DFT results

formula, symmetry, system, method, density of states within about 0.4 eV of the Fermi level [states/eV per atom]
W2IrPt, P4/mmm, "neutral Pt vacancy, 36-atom cell", DFT (r2SCAN), 0.595
monoclinic NiAuSn6, C2/m, "As dopant on a Sn site (site 3 of 4), 1 in 24", OFR2, 0.481
rhombohedral MoAl5, R32, -, DFT (r2SCAN), 0.248
tetragonal Zr3Pd2Zn, P4mm, -, DFT (r2SCAN), 0.762
TiW2Mo4Al, R-3m, "neutral W-on-Ti antisite, 32-atom cell", HISS, 0.573
Ca4AuAg2In, R-3m, "Cd substituting for Au, 1 in 4", mTASK, 0.423
La8AuZn2, C2/m, -, PBEsol+D3(BJ), 1.190
cubic MgRuNiGa, F-43m, "neutral Ni-on-Ru antisite defect, 32-atom cell", DFT (PBEsol), 0.422
tetragonal V2MoO6, P4_2/mnm, -, PBEsol+U, 0.608
trigonal Ni2AuSe3, P-3m1, "In dopant on an Au site, 1 in 6", HISS, 0.144
cubic MgYPt2, Fm-3m, "neutral Y-on-Pt antisite defect, 32-atom cell", hybrid DFT (HSE06), 0.394
orthorhombic Cu2InSb, Pmc2_1, -, vdW-DF-cx, 0.307